Calculations on O-deficient orthorhombic Pca2_1 ZrO2 with uncompensated vacancies on 1.56% of the O sites ((001) thin film biaxially strained by 0%, Zr32O63 simulation cell) with r2SCAN+rVV10 (remark: not checked against measurements) yield a mean static dielectric constant at fixed strain of 25.0, a through-thickness static dielectric constant at fixed strain of 26.8, a one third of the trace of the optical dielectric tensor of 5.28, a static dielectric tensor component ε_11 at fixed strain, with 1 along the long axis a of 21.6, a static dielectric constant along b at fixed strain of 26.8 and a clamped static relative permittivity along the polar axis c of 26.8.

With transition-state theory on r2SCAN+rVV10, we obtain for the reaction [CHO2]* + HfCl4 → Cl* + [CHO2]HfCl3 at a full inhibitor layer of HCOOH (bound by HCOOH + NH2* → CHO2* + NH3; 4.3 per nm²) on amorphous Si3N4 surface with 4.3 NH2 nm⁻² and 4.3 NH nm⁻² (1.16 nm² supercell, gas pressure 10 Pa) (remark: not checked against measurements; its edge-sharing tetrahedra may be unusually reactive; one patch of a glass that a learned potential made; the slab has a lower form; with estimated vibrations) a log₁₀ of the net reaction rate per surface site (s⁻¹) at 150 °C, side reactions ignored of -14.7, a log₁₀ of the net reaction rate per surface site (s⁻¹) at 250 °C, side reactions ignored of -9.6 and a log₁₀ of the net reaction rate per surface site (s⁻¹) at 350 °C, side reactions ignored of -6.3.

With ωB97X-D3(BJ), we obtain for gaseous InMeEt⁻ (singlet, anion of: ethyl(methyl)indium) a ZPE of 2.617 eV.

Calculations on interstitial As in β-Ga2O3 (C2/m) with HSE06 yield a minimum As–O interatomic distance in charge state +5 of 1.81 Å, a minimum As–O interatomic distance in charge state +3 of 1.71 Å, a minimum As–O interatomic distance in charge state +1 of 1.97 Å and a minimum As–O interatomic distance in charge state -1 of 1.71 Å.

Calculations on the aqueous half-reaction [Ce(OH)(H2O)7]³⁺ + H⁺ + e⁻ ⇌ [Ce(H2O)8]³⁺ with ωB97M-V/SMD//B3LYP-D4 with no outer waters (remark: this method missed its lab check; the method's mean absolute error on like measurements is 0.49 V) yield an E°_red (vs. SHE) of 2.22 V.

With r2SCAN+rVV10, we obtain for rearranged F-containing amorphous HfO2 after replacement of 2.5 O/nm² with 2 F each (in-plane supercell area: 1.20 nm2) (remark: a rebuilt layer, which a real surface needn't reach; from a provisional projection; one patch of a glass that a learned potential made; the slab may be too thin) an average F–Hf ICOHP of added F bonded to 2 Hf of -4.03 eV and a mean ICOBI per F–Hf bond, added F with 2 Hf neighbors of 0.41.

With HSE06, we obtain for a Si dangling bond (backed by two Si and one O) with Sb in place of the Si near the interface of HfO2 on Si(001) (0.5 Å into the silicon from its upper (001) interface with HfO2 (interface 1)) (remark: one site in one model) a net spin polarization N↑ − N↓ in charge state -2 of 0.00 Bohr magnetons, a length of the shortest bond formed by the Sb atom, with Si, charge state -2 of 2.506 Å and an atomic charge of Sb in the intrinsic atomic orbital basis, charge state -2 of -0.28 e.

Calculations on a N_i center in rutile germanium dioxide (P42/mnm) (at the global minimum of its migration energy profile) with HSE06 (remark: not checked against measurements) yield a lowest principal value of the elastic dipole tensor for q = -1, E_F = E_VBM (positive = expansive) of 9.7 eV, an elastic dipole P_mid (intermediate eigenvalue, positive for outward expansion of the crystal), charge -1, E_F = VBM of 16.0 eV and a highest elastic dipole principal value for the defect with charge -1, Fermi level at the top of the valence band (expansion positive) of 35.8 eV.

Calculations on Ni on Al's site in ScAl7N8 (Cm) (an ordered alloy, on the 2a site with 4 N neighbours at a mean 1.91 Å) with r2SCAN with HSE06 band edges (remark: less sure for a partly filled d or f shell; the carriers may be the host's own; a charge may not be stable; the host's gap may be too narrow; this method missed its lab check) yield a charge-state transition level (2+/+) referenced to the VBM of 0.40 eV and a charge-state transition level (2+/+) under the CBM of 4.94 eV.

With r2SCAN+rVV10, we obtain for rock salt AlN with Sc on 33.3% of the cation sites (stress-free, one quasi-random Al32Sc16N48 cell) an effective CN of Al of 5.9, an average bond length l_av of Al of 2.068 Å, an effective CN of Sc of 5.9, an average bond length l_av of Sc of 2.161 Å, an effective CN of N of 5.8 and an average bond length l_av of N of 2.095 Å.

Calculations on an O atom (bonded to 2 Si at 1.64 Å with an angle of 164°; 2.4 Å into the amorphous SiO2 from the Si/SiO2 interface at the channel's upper face) in a stack of ZrO2/SiO2 on Si(001) with HSE06 ΔSCF (remark: atoms' shifts narrowly missed their lab check; one small model of the interface) yield an O 1s core-level shift (CLS) from the average BE inside the amorphous SiO2 covering the channel's upper face of 0.10 eV.

Calculations on the gas-phase reaction Al(CH3)3 + Si(OCH3)(OSiH3)3 → Al(OSi(OSiH3)3)(CH3)2 + C2H6 (second reactant: a molecular model of a methoxy group; surface modeled: silica) with ωB97X-D3(BJ) yield an Al–C bond distance (reacting bond, first reactant) of 1.96 Å, a MBO of the reacting Al–C bond in reactant 1 of 1.05, a Hirshfeld charge of Al in the first reactant of 0.59 e, a r(C-O) for the reacting bond of reactant 2 of 1.42 Å, a Mayer bond order in reactant 2 of the C–O bond involved in the reaction of 0.87 and a Hirshfeld charge of the carbon atom in the second reactant of -0.02 e.

Calculations on chain-C6 adsorbed on Ru(10-15) (chain-C6: a chain of bare carbon atoms) with r2SCAN+rVV10//rev-vdW-DF2 (remark: the same calculation in rev-vdW-DF2 missed its lab check) yield a ΔE_form (ref. CH4(g) and H2(g)) of 8.43 eV.

With HSE06-D3(BJ)//r2SCAN+rVV10, we obtain for the reaction Ga(CH3)2* + F* + CH4(g) → Ga(CH3)3* + HF(g) at a top Ga atom (originally bonded to 5 F) on fivefold-coordinated site on GaF3(01-12) (in-plane supercell area: 2.01 nm2) (remark: not checked against measurements; a state may be metastable) a ligand uptake energy (negative = exothermic) of 1.93 eV.

With RPBE+D4, we obtain for S substituting for Al at the coincidence interface of Al-terminated θ-CuAl2(001) with two sheets of graphene (one solute atom per 1.08 nm², matched at 3:20 surface cells, rotated by 15°, graphene strained by 3.5% and -0.4%) (remark: the same calculation in r2SCAN missed its lab check; an idealized interface, with no sites tried inside the graphene) a strengthening/embrittling energy per solute atom in the Rice-Wang model (solute on the cleaved graphene face, embrittling when negative) of 4.25 eV.

With ωB97X-D3(BJ), we obtain for a reaction intermediate of RhCl3 + Al(CH3)3 → Rh(CH3)Cl2 + Al(CH3)2Cl (ligand exchange, gas phase) (singlet state, off-pathway, with both old and new bonds present) (remark: a ground state's spin is unsure) an entropy change from the isolated reactants at 298 K and 1 bar of -197.8 J/(mol K).

With r2SCAN + Landauer transport, we obtain for Si substituting for Ti at the (113) twin boundary in C54 TiSi2 (1.4 at./nm² of solute, a < b < c) (remark: this method missed its lab check on pure metals' clean boundaries; may not be converged) an increase in resistance-area product over the clean boundary of 0.35 fΩ m², an areal resistance of 2.02 fΩ m², a mean electron reflection probability of 54.9 % and a G/A (Landauer) of 0.2713 ×10¹⁵ S/m².

Calculations on the intermediate in the aqueous cleavage of the Ge-H bond of Ge(OH)3-H by HF (3 further explicit waters, etchant at 1 mol/L, associative path; at this point: adduct) with B3LYP-D4/C-PCM yield a d(Ge–H) for the bond to the leaving group of 1.531 Å, a Ge-F bond length (entering group) of 1.931 Å and an angle of the new bond relative to the bond to the leaving group of 89 °.

With r2SCAN+rVV10, we obtain for the reaction Si-H + H2S → Si-SH + H2 of one molecule with one Si-H bond in a-SiCN:H with 39 at.% H (modeled as Si36N22C28H54) (at one 1.49 Å bond picked as typical, with the attacked Si bonded to H at 1.49, N at 1.74, N at 1.75 and C at 1.88 Å, and the leaving H to 1 Si) (remark: this method missed its lab check on reaction energies; the glass is a bond-switching model) a reaction energy ΔE (from the isolated molecule and bare glass, byproduct released as gas, negative if favorable) of -0.39 eV.

Calculations on an O vacancy decorated with NH near the interface of amorphous Al2O3 on amorphous InGaZnO4 (6.4 angstroms inside the InGaZnO4 (amorphous) from interface 1) with HSE06 (remark: one site in one model; a metastable level; the glass itself may hold the carrier; the passivant doesn't stay bonded at the defect; includes a wider rearrangement of the stack; this method missed its lab check) yield an E_t − E_v (+4/+3), a-InGaZnO4 of 2.29 eV and an E_t − E_v (+3/+2), a-InGaZnO4 of 2.35 eV.

Calculations on the reaction SiHCl(g) → SiHCl* (addition to dangling bonds; the Si atom bridges the two sites) at the two atoms of one dimer (bare Ge and bare Ge) on 2×1-reconstructed Si(001), otherwise Cl-terminated (2.36 nm² simulation cell) with r2SCAN+rVV10 yield a d(Si–Ge) in the product (shorter of the two new bonds) of 2.34 Å and a newly formed Si-Ge bond length in the product (longer of two) of 2.35 Å.

Calculations on a free-standing (11-20) slab, 0.49 nm thick, of hexagonal cobalt (P63/mmc) (4 ML thick) with PBEsol yield a relaxed interlayer spacing d_1,2 (layers numbered from the top) of 1.069 Å, a relaxed interlayer spacing d_2,3 (layers numbered from the top) of 1.311 Å and a relaxed interlayer spacing d_3,4 (layers numbered from the top) of 1.069 Å.

With r2SCAN on PBEsol geometries, we obtain for carbon atoms randomly occupying nitrogen lattice sites in tetragonal dimolybdenum nitride (I41/amd) (N-site fraction 9%, overall site fraction 3.1/100) (remark: the perfect host distorts too; even the perfect host changes shape in PBEsol, so it may not keep this structure) a DOS at E_F of 0.47 states/(eV atom).

Calculations on acetic acid adsorbed on bare rutile TiO2(110) (0.87 intact molecules per nm²) with r2SCAN+rVV10 (remark: at best metastable, as a reacted form is lower in r2SCAN+rVV10) yield a net charge of the adsorbed species by Bader partitioning of 0.05 e and an E_vac(after adsorption) − E_vac(before adsorption) of -0.85 eV.